Calculated properties

[r2SCAN meta-GGA] CoNi₃S₄ (P4̄3m, cubic): interband ε2 (0.5 eV) = 32, interband ε2 (0.75 eV) = 23, interband ε2 (1 eV) = 25, interband ε2 (1.25 eV) = 25, interband ε2 (1.5 eV) = 19, interband ε2 (2 eV) = 8.6
[r2SCAN meta-GGA] Sn₇Ni₂Ba₃ (Cmmm, orthorhombic): interband ε2 (3 eV) = 12, interband ε2 (5 eV) = 5.5